{"compound": "TiNb2", "space_group": "Cmcm", "method": "PBEsol", "average DOS within approximately ±0.4 eV of the Fermi level [states/eV per atom]": 1.483}
{"compound": "Pt3Mg2In", "space_group": "P4/mmm", "method": "r2SCAN+D3(BJ)-ATM", "average DOS within approximately ±0.4 eV of the Fermi level [states/eV per atom]": 0.263}
{"compound": "hexagonal SnTi₂", "space_group": "P6₃/mmc", "method": "r2SCAN-L", "average DOS within approximately ±0.4 eV of the Fermi level [states/eV per atom]": 0.888}
{"compound": "tetragonal CoMoTiNb", "space_group": "P4mm", "method": "WC", "average DOS within approximately ±0.4 eV of the Fermi level [states/eV per atom]": 0.934}